Formula & Case & Theory & Remark & Initial-state part of the Si 2p3/2 shift (relative to Si bonded to O and 3 C in gaseous SiMe3(OEt), after adding the adsorbate-free surface's work function) [eV] \\
\hline
bare Ru(0001) & Si atom (bonded to O and 3 C) of intact adsorbed SiMe3(OEt), coverage 0.99 per nm² & r²SCAN ΔSCF on r²SCAN+rVV10 geometries & not checked against measurements; at best metastable, as a reacted form is lower & 1.93 \\